First-principles data

According to r2SCAN + transition-state theory with a kT/h prefactor, a Si dangling bond (backed by three Si, a model of the Pb1 centre) near the interface of SiO2 on Si(001) (0.6 Å into the Si from interface 2, total charge 0, reaction: Si-H + H′2 → Si-H′ + HH′) (remark: one path at one site in one model; the same calculation in HSE06 missed its lab check) has a log10 of the zero-point-corrected forward rate per second (at 125 °C) of -18.5, a log10 of the zero-point-corrected forward rate per second (at 400 °C) of -5.4, a log10 of the zero-point-corrected reverse rate per second (at 125 °C) of -21.0 and a log10 of the zero-point-corrected reverse rate per second (at 400 °C) of -6.9. At the HSE06 + transition-state theory with a kT/h prefactor level, a Si dangling bond back-bonded to three O atoms near the interface of SiO2 on Si0.75Ge0.25(110) strained to Si (4.3 Å into the amorphous SiO2 from interface 2, total charge 0, reaction: Si• + H2O → Si-OH + H) (remark: one path at one site in one model; an end point may not be fully relaxed; not checked against measurements) shows a log10 of the zero-point-corrected forward rate per second (at 125 °C) of 9.9, a log10 of the zero-point-corrected forward rate per second (at 400 °C) of 11.4, a log10 of the zero-point-corrected reverse rate per second (at 125 °C) of -0.9 and a log10 of the zero-point-corrected reverse rate per second (at 400 °C) of 5.0. At the HSE06 + transition-state theory with a kT/h prefactor level, a C dangling bond (backed by three C, a C on a Si site of the top layer) near the interface of SiO2 on the polar faces of 4H-SiC (model 4) (0.9 Å into the 4H-SiC from interface 1, the Si face, (0001), of 4H-SiC against SiO2, total charge 0, reaction: C-H → bare C + H on a nearby anion) (remark: one path at one site in one model; this method missed its lab check) shows a log10 of the zero-point-corrected forward rate per second (at 125 °C) of -37.7 and a log10 of the zero-point-corrected forward rate per second (at 400 °C) of -16.8. According to HISS + transition-state theory with a kT/h prefactor, an O vacancy near the interface of amorphous ZrO2 on amorphous SiO2 (0.8 Å into the amorphous SiO2 from interface 1, total charge +1, reaction: H in the O vacancy → the vacancy + H on a nearby anion) (remark: one path at one site in one model; not checked against measurements) has a log10 of the zero-point-corrected forward rate per second (at 125 °C) of -1.3, a log10 of the zero-point-corrected forward rate per second (at 400 °C) of 4.7, a log10 of the zero-point-corrected reverse rate per second (at 125 °C) of -8.8 and a log10 of the zero-point-corrected reverse rate per second (at 400 °C) of 0.3. At the r2SCAN + transition-state theory with a kT/h prefactor level, Si dangling bond with two N and one O back bonds near the Si(001)/Si4O5N2 interface (1.9 Å into the amorphous Si4O5N2 from interface 1, total charge 0, reaction: Si• + H2 → Si-H + H) (remark: one path at one site in one model; not checked against measurements) shows a log10 of the zero-point-corrected forward rate per second (at 125 °C) of 6.2 and a log10 of the zero-point-corrected forward rate per second (at 400 °C) of 9.2. According to r2SCAN + transition-state theory with a kT/h prefactor, V_O near the a-HfO2/a-In3GaZn2O8 interface (6.4 Å into the amorphous In3GaZn2O8 from interface 1, total charge +2, reaction: H in the O vacancy + H on a nearby anion → the vacancy + H2) (remark: one path at one site in one model; an end point may not be fully relaxed; the reactants have a lower arrangement; not checked against measurements) has a log10 of the zero-point-corrected forward rate per second (at 125 °C) of -2.3 and a log10 of the zero-point-corrected forward rate per second (at 400 °C) of 4.1. At the HISS + transition-state theory with a kT/h prefactor level, a Ge dangling bond (backed by three Ge) near the interface of GeO2 on Ge(001) (1.5 Å into the Ge from interface 2, total charge 0, reaction: Ge• + H2 → Ge-H + H) (remark: one path at one site in one model; the released atom ends up bonded, not free; more than one step, with one saddle converged; not checked against measurements) shows a log10 of the zero-point-corrected forward rate per second (at 125 °C) of -4.5 and a log10 of the zero-point-corrected forward rate per second (at 400 °C) of 2.8. According to RPBE + transition-state theory with a kT/h prefactor, V_O near the a-SiO2/a-InGaZnO4 interface (1.3 Å into the amorphous InGaZnO4 from interface 1, total charge 0, reaction: the O vacancy + H2 → 2 H on its cations) (remark: one path at one site in one model; not checked against measurements) has a log10 of the zero-point-corrected forward rate per second (at 125 °C) of 5.9, a log10 of the zero-point-corrected forward rate per second (at 400 °C) of 9.0, a log10 of the zero-point-corrected reverse rate per second (at 125 °C) of 6.9 and a log10 of the zero-point-corrected reverse rate per second (at 400 °C) of 9.6. According to HISS + transition-state theory with a kT/h prefactor, an O vacancy near an interface of the HfO2/SiO2/Si(001) stack (1.1 Å into the amorphous SiO2 from interface 1, the upper (001) face of Si against SiO2, total charge 0, reaction: Si-Si + HF → Si-F + H-Si) (remark: one path at one site in one model; may include a change elsewhere in the stack; not checked against measurements) has a log10 of the zero-point-corrected forward rate per second (at 125 °C) of 2.8, a log10 of the zero-point-corrected forward rate per second (at 400 °C) of 7.2, a log10 of the zero-point-corrected reverse rate per second (at 125 °C) of -36.9 and a log10 of the zero-point-corrected reverse rate per second (at 400 °C) of -16.3. According to LC-ωPBE + transition-state theory with a kT/h prefactor, a Ge dangling bond with two Ge and one Si back-bond near the SiO2/Si0.25Ge0.75(001) interface, the Si0.25Ge0.75 relaxed (0.5 Å into the Si0.25Ge0.75 from interface 2, total charge 0, reaction: Ge• + H2 → Ge-H + H) (remark: one path at one site in one model; the released atom ends up bonded, not free; the reactants have a lower arrangement; the same calculation in HSE06 missed its lab check) has a log10 of the zero-point-corrected forward rate per second (at 125 °C) of 5.9 and a log10 of the zero-point-corrected forward rate per second (at 400 °C) of 9.0. At the HISS + transition-state theory with a kT/h prefactor level, a Si dangling bond back-bonded to three C atoms near the Al2O3/4H-SiC(0001) interface (0.8 Å into the 4H-SiC from interface 1, the Si face, (0001), of 4H-SiC against Al2O3, total charge 0, reaction: Si• + H2O → Si-OH + H) (remark: one path at one site in one model; an end point may not be fully relaxed; more than one step, with one saddle converged; not checked against measurements) shows a log10 of the zero-point-corrected forward rate per second (at 125 °C) of 7.1 and a log10 of the zero-point-corrected forward rate per second (at 400 °C) of 9.7. According to r2SCAN+rVV10 + transition-state theory with a kT/h prefactor, a regular Al-O bond near the interface of amorphous Al2O3 on amorphous In3GaZn2O8 (2.8 Å into the amorphous Al2O3 from interface 2, total charge 0, reaction: Al-O + H2O → Al-OH + H-O) (remark: one path at one site in one model; the bonds that change differ from those named; may include a change elsewhere in the stack; not checked against measurements) has a log10 of the zero-point-corrected forward rate per second (at 125 °C) of 7.7 and a log10 of the zero-point-corrected forward rate per second (at 400 °C) of 10.0. According to HSE06 + transition-state theory with a kT/h prefactor, ordinary Zn–O bond in the vicinity of the interface of amorphous HfO2 on amorphous InGaZnO4 (0.4 Å into the amorphous HfO2 from interface 1, total charge 0, reaction: among the atoms of Zn-O + HF, a step that breaks Ga-O, Ga-O, Zn-O, Zn-O, O-H, Hf-O and Hf-O and forms Zn-O, O-H and Hf-O) (remark: one path at one site in one model; a more direct path may be much lower; more than one step, with one saddle converged; not checked against measurements) has a log10 of the zero-point-corrected forward rate per second (at 125 °C) of -11.0, a log10 of the zero-point-corrected forward rate per second (at 400 °C) of -1.0, a log10 of the zero-point-corrected reverse rate per second (at 125 °C) of -14.4 and a log10 of the zero-point-corrected reverse rate per second (at 400 °C) of -3.0. At the RPBE + transition-state theory with a kT/h prefactor level, a Si dangling bond with three Si back-bonds in the near-interface region of Si(001) covered by Al2O3 (0.9 Å into the Si from interface 1, the upper (001) face of Si against Al2O3, total charge 0, reaction: Si-H + H2O → Si-OH + H2) (remark: one path at one site in one model; a route with other bond changes is lower; not checked against measurements) shows a log10 of the zero-point-corrected forward rate per second (at 125 °C) of -3.8, a log10 of the zero-point-corrected forward rate per second (at 400 °C) of 3.3, a log10 of the zero-point-corrected reverse rate per second (at 125 °C) of -7.9 and a log10 of the zero-point-corrected reverse rate per second (at 400 °C) of 0.8. At the HISS + transition-state theory with a kT/h prefactor level, regular O atom near the a-HfO2/a-InGaZn4O7 interface (0.9 Å into the amorphous InGaZn4O7 from interface 2, total charge +1, reaction: O-H → H on another O, sought towards the channel's middle) (remark: one path at one site in one model; not checked against measurements) shows a log10 of the zero-point-corrected forward rate per second (at 125 °C) of 10.9, a log10 of the zero-point-corrected forward rate per second (at 400 °C) of 11.9, a log10 of the zero-point-corrected reverse rate per second (at 125 °C) of 8.5 and a log10 of the zero-point-corrected reverse rate per second (at 400 °C) of 10.5. According to r2SCAN+rVV10 + transition-state theory with a kT/h prefactor, a regular Si-N bond near the interface of Si3N4 on Si(001) (0.5 Å into the Si from interface 1, total charge 0, reaction: Si-N + H2 → Si-H + H-N) (remark: one path at one site in one model; not checked against measurements) has a log10 of the zero-point-corrected forward rate per second (at 125 °C) of -5.6, a log10 of the zero-point-corrected forward rate per second (at 400 °C) of 2.2, a log10 of the zero-point-corrected reverse rate per second (at 125 °C) of -3.8 and a log10 of the zero-point-corrected reverse rate per second (at 400 °C) of 3.2. According to r2SCAN + transition-state theory with a kT/h prefactor, an As dangling bond (backed by one Al, one Ga and one In) near the interface of Al2O3 on As-terminated In0.5Ga0.5As(001) (1.1 Å into the In0.5Ga0.5As from interface 1, the upper As-terminated (001) face of In0.5Ga0.5As against Al2O3, total charge 0, reaction: As-H → bare As + H in a nearby bond) (remark: one path at one site in one model; the bonds that change differ from those named; not checked against measurements) has a log10 of the zero-point-corrected forward rate per second (at 125 °C) of -1.4, a log10 of the zero-point-corrected forward rate per second (at 400 °C) of 4.7, a log10 of the zero-point-corrected reverse rate per second (at 125 °C) of 8.7 and a log10 of the zero-point-corrected reverse rate per second (at 400 °C) of 10.6. According to HISS + transition-state theory with a kT/h prefactor, a dangling bond on a twofold-coordinated N atom (two Si neighbors) close to the SiO2/Si3N4 interface (4.9 Å into the amorphous Si3N4 from interface 1, total charge 0, reaction: N-H → bare N + H on a nearby anion) (remark: one path at one site in one model; not checked against measurements) has a log10 of the zero-point-corrected forward rate per second (at 125 °C) of -14.2, a log10 of the zero-point-corrected forward rate per second (at 400 °C) of -2.9, a log10 of the zero-point-corrected reverse rate per second (at 125 °C) of 9.2 and a log10 of the zero-point-corrected reverse rate per second (at 400 °C) of 10.9. At the r2SCAN + transition-state theory with a kT/h prefactor level, an In dangling bond (backed by two P and one O) near the interface of Al2O3 on In-terminated InP(001) (0.4 Å into the InP from interface 2, the lower cation-terminated (001) face of InP against Al2O3, total charge 0, reaction: In-H → bare In + H in a nearby bond) (remark: one path at one site in one model; the bonds that change differ from those named; not checked against measurements) shows a log10 of the zero-point-corrected forward rate per second (at 125 °C) of -1.7 and a log10 of the zero-point-corrected forward rate per second (at 400 °C) of 4.5. According to r2SCAN+rVV10 + transition-state theory with a kT/h prefactor, V_O near the a-HfO2/a-InGa3Zn2O8 interface (2.5 Å into the amorphous InGa3Zn2O8 from interface 1, total charge 0, reaction: the O vacancy + H2 → 2 H on its cations) (remark: one path at one site in one model; not checked against measurements) has a log10 of the zero-point-corrected forward rate per second (at 125 °C) of -4.8, a log10 of the zero-point-corrected forward rate per second (at 400 °C) of 2.7, a log10 of the zero-point-corrected reverse rate per second (at 125 °C) of -4.0 and a log10 of the zero-point-corrected reverse rate per second (at 400 °C) of 3.1. At the r2SCAN + transition-state theory with a kT/h prefactor level, an N dangling bond (backed by two Si) near the interface of Si2N2O on Si(001) (0.9 Å into the amorphous Si2N2O from interface 1, total charge 0, reaction: N-H → bare N + H in a nearby bond) (remark: one path at one site in one model; the bonds that change differ from those named; not checked against measurements) shows a log10 of the zero-point-corrected forward rate per second (at 125 °C) of -16.1, a log10 of the zero-point-corrected forward rate per second (at 400 °C) of -4.0, a log10 of the zero-point-corrected reverse rate per second (at 125 °C) of -10.3 and a log10 of the zero-point-corrected reverse rate per second (at 400 °C) of -0.6. At the HSE06 + transition-state theory with a kT/h prefactor level, a dangling bond of N3≡Si• type near the Si3N4 interface with both polar faces of Al0.25Ga0.75N (1.0 Å into the amorphous Si3N4 from interface 2, the N face, (000-1), of Al0.25Ga0.75N against Si3N4, total charge 0, reaction: Si• + H2O → Si-OH + H) (remark: one path at one site in one model; the released atom ends up bonded, not free; not checked against measurements) shows a log10 of the zero-point-corrected forward rate per second (at 125 °C) of -0.3, a log10 of the zero-point-corrected forward rate per second (at 400 °C) of 5.3, a log10 of the zero-point-corrected reverse rate per second (at 125 °C) of 4.1 and a log10 of the zero-point-corrected reverse rate per second (at 400 °C) of 7.9. According to r2SCAN+rVV10 + transition-state theory with a kT/h prefactor, an O vacancy near the o-Hf0.5Zr0.5O2(100)/a-SiO2 interface (5.0 Å into the amorphous SiO2 from interface 1, total charge 0, reaction: Si-Si + H2 → Si-H + H-Si) (remark: one path at one site in one model; may include a change elsewhere in the stack; not checked against measurements) has a log10 of the zero-point-corrected forward rate per second (at 125 °C) of -13.2, a log10 of the zero-point-corrected forward rate per second (at 400 °C) of -2.3, a log10 of the zero-point-corrected reverse rate per second (at 125 °C) of -21.9 and a log10 of the zero-point-corrected reverse rate per second (at 400 °C) of -7.4. According to HSE06 + transition-state theory with a kT/h prefactor, V_O near the a-Al2O3/a-InGaZnO4 interface (0.7 Å into the amorphous InGaZnO4 from interface 2, total charge +2, reaction: H in the O vacancy + H on a nearby anion → the vacancy + H2) (remark: one path at one site in one model; may include a change elsewhere in the stack; not checked against measurements) has a log10 of the zero-point-corrected forward rate per second (at 125 °C) of -0.5, a log10 of the zero-point-corrected forward rate per second (at 400 °C) of 5.2, a log10 of the zero-point-corrected reverse rate per second (at 125 °C) of 9.9 and a log10 of the zero-point-corrected reverse rate per second (at 400 °C) of 11.4.